amorphous Si2N2O with 1.7 NH2, 3.4 OH and 3.4 NH per nm², Hf atom (bonded to 4 F, and to 2 N of the surface) of intact adsorbed HfF4, coverage 0.85 per nm² | HSE06 ΔSCF on r²SCAN+rVV10 geometries (remark: its lab check passed, but had no case like this; one small patch, and a learned potential made the glass; the surface is metastable, as it has a lower form; its calibration, in a metal, may not carry over; less sure for a transition metal in a compound) | binding energy E_b of the hafnium 4f7/2 level with respect to the vacuum level of the surface without adsorbates (calibrated to one measured line) 22.29 eV
interstitial O in amorphous In-Ga oxide (In:Ga = 1:5), at a site where it rests at charge 0 as a peroxide ion, with O bonded to Ga at 1.87 Å, Ga at 2.12 Å, and O bonded to Ga at 1.89 Å | DD-PBE0 (remark: a learned potential made the glass; not checked against measurements, and a related check on crystals missed; a single hole may be bound too weakly; one site in one model; includes a lasting rearrangement of the glass) | (0/-1) level's depth below the conduction band minimum 1.81 eV | (-1/-2) level's depth below the conduction band minimum 2.34 eV | (0/-1) level relative to the valence band maximum 2.64 eV | (-1/-2) level relative to the valence band maximum 2.11 eV
vacuum-separated ZrO2 (-111) slab containing 6 cation layers and constructed from the monoclinic structure (space group P21/c), 2×1 cell, bare, 2 Al on Zr sites and 1 O vacancy per 89 Å² cell, dopants in the outermost cation layer | one-shot HSE06 on r²SCAN+rVV10 orbitals and geometries (remark: the same calculation in r2SCAN+rVV10 missed its lab check) | dopant segregation energy referenced to the central layers of the film (negative values favour segregation) -0.788 eV per Al
TiSi (space group #62), Ge replacing Ti (Ge_Ti) | RPBE on r²SCAN geometries (remark: not checked against measurements) | solution energy of Ge relative to bulk Ge and bulk Ti 3.95 eV
rhombohedral LaAlO3 (space group R-3c), Ca on La's site next to interstitial H, in its lowest form at each charge | DFT-HSE06 (remark: rough, as the host's stress is far from linear; the pair may not be bound; it may have changed its form; not checked against measurements) | change in defect formation energy at -2% biaxial strain in the (001) plane for charge state -2, with the Fermi level at the VBM 92 meV | strain-induced shift in formation energy for the lowest-energy defect orientation, uniaxial stress along [100], +1% strain, q = -2, E_F = E_VBM -149 meV
non-crystalline Ga-Zn oxide of metal composition Ga:Zn = 1:5, H atom (neighbours Zn at 1.63 Å (which has 3 O), Zn at 1.87 Å (3 O); nearest O at 2.49 and 2.70 Å) at an O vacancy holding one H (charge -1; as H on metal; the missing O was bonded to 1 Ga and 2 Zn; nearest metals Ga at 1.5 Å, Zn at 1.5 Å, Zn at 1.9 Å, Zn at 3.1 Å and Zn at 3.2 Å) | LAK on r²SCAN geometries (remark: such values missed their lab check, which had only other elements; a learned potential made the glass; it may ionize in a larger cell; metals trap two of the electrons, and in HSE06 such forms are almost never as stable as charge +1) | C_Q(²H) 0.048 MHz | electric field gradient asymmetry parameter 0.54
layered hexagonal (held flat) AlN with Y on 25% of the cation sites, with the dopants confined to every second basal plane, stress-free, Al36Y12N48 cell | HSE06 on r²SCAN+rVV10 geometries (remark: not checked against measurements) | total energy difference with respect to the wurtzite phase 190.3 meV per formula unit
HfSiO4 (space group I41/amd), Pd on Si's site, in the growth that favours it most, with chemical potentials relative to the elements of -0.08 eV for Pd and -7.1 eV for Si | r²SCAN with HSE06 band edges (remark: not converged with the cell's size; an unsure finite-size correction; not checked against measurements) | charge-state -4 formation energy (E_F at the VB maximum) 21.51 eV
ordered Hf0.5Zr0.5O2 (space group #7), Al–F defect pair (Al_Hf–F_O), polar orthorhombic phase, Hf and Zr in alternate (001) planes, charge -2, on the O site with 2 Hf at 2.04 to 2.13 Å and 1 Zr at 2.17 Å, atom: Hf with 6 O at 2.01 to 2.25 Å and 1 F at 2.37 Å, 2.4 Å from the defect | DFT-r2SCAN | net Bader charge on Hf in the ground state 2.64 e | Δq_Bader(Hf) relative to the pristine bulk -0.02 e
pre-reactive complex for gas-phase ligand exchange between CoCl2 and SiH(CH3)3 to form CoHCl and SiCl(CH3)3, spin-3/2 state | ωB97X-D3(BJ) | S − ΣS(free reactants) at 298 K, 1 bar -124.1 J/(mol K) | Co–Si distance for the extra bond between the two reactants 2.73 angstrom | Mayer bond order (MBO) of the additional Co–Si bond linking the reactants 0.24 | Hirshfeld group charge Q of the atoms originating from the first reactant -0.23 e | fragment spin population of reactant 1 2.90
Ru (space group P63/mmc), randomly placed As atoms on Ru sites, 3.1 per 100 lattice sites | DFT-PBEsol | minimum As–As nearest-neighbor distance 2.88 angstrom | minimum interatomic distance r_min for As-Ru pairs 2.53 angstrom | minimum Ru–Ru nearest-neighbor distance 2.57 angstrom
short-circuited ZrB2(0001)/Pca2_1-Hf0.5Zr0.5O2(001)/ZrB2(0001) heterostructure with each electrode terminated by its Zr plane, 8 cation planes thick, ordered alloy, AlB2-type ZrB2 strained to fit the film, abrupt single-domain model, polarization counted from cubic fluorite, polarized from bottom to top, with one O moved from the film's outermost layer into the electrode at the top interface, one per 79 Å², neutral cell, planes counted from the interface that the polarization points away from | r²SCAN+rVV10 (remark: not checked against measurements; the moved atom left the layer that it was put in; the film became distorted at an interface) | polar cation–anion off-centring along the film normal in cation layer 2 0.25 angstrom | polar cation–anion off-centring along the film normal in cation layer 3 0.27 angstrom | polar cation–anion off-centring along the film normal in cation layer 4 0.27 angstrom | polar cation–anion off-centring along the film normal in cation layer 5 0.27 angstrom | polar cation–anion off-centring along the film normal in cation layer 6 0.27 angstrom | polar cation–anion off-centring along the film normal in cation layer 7 0.21 angstrom
atomic F on the Si/Ti-terminated C54-TiSi2(131) surface, axes a < b < c, the most weakly bound atom of an adsorbed layer of 5.4 F atoms/nm² (4 per cell), with the others left on the surface, most stable site | rev-vdW-DF2 | magnitude of the largest host-atom displacement from all F in the simulation cell 0.48 angstrom | substrate deformation energy per supercell caused by all its F atoms 0.70 eV
a-As2Se3, one NH3 molecule, energetically preferred site in one glass model, centered 2.2 Å from the nearest atom of the unperturbed network, closest approach N–As at 2.38 Å | r²SCAN+rVV10 (remark: not checked against measurements; a learned potential made the glass; counted from a lower form of the glass) | insertion energy (from the gas phase, negative when bound) -0.60 eV | solution-energy zero-point correction ΔE_ZPE 0.09 eV
non-crystalline In-Zn oxide of metal composition In:Zn = 1:2, O atom (bonded to 2 In and 2 Zn; 2.74 Å from the defect) at an O vacancy holding two H (charge +2; as one H on metal and a hydroxyl; the missing O was bonded to 2 In and 2 Zn; nearest metals In at 2.1 Å, Zn at 2.1 Å, Zn at 2.4 Å, In at 2.8 Å and Zn at 3.0 Å) | HSE06 on r²SCAN geometries (remark: such values missed their lab check; a learned potential made the glass; the sign means little, as η is near 1) | NQCC C_Q for ¹⁷O 1.88 MHz
amorphous Si40O70 cell representing SiOₓ at x = 1.75, reaction Si-O + H2 → Si-H + H-O of one molecule with one Si-O bond, single representative bond, d(Si–O) = 1.63 Å, ∠Si–O–Si = 144°, attacked Si bonded to 3 O + 1 Si, leaving O to 2 Si | r²SCAN+rVV10 (remark: this method missed its lab check on reaction energies; the glass is a bond-switching model) | reaction Gibbs energy at 25 °C and 1 bar partial pressure of each gas 2.13 eV | reaction Gibbs energy at 400 °C and 1 bar partial pressure of each gas 2.58 eV | reaction Gibbs energy at 900 °C and 1 bar partial pressure of each gas 3.18 eV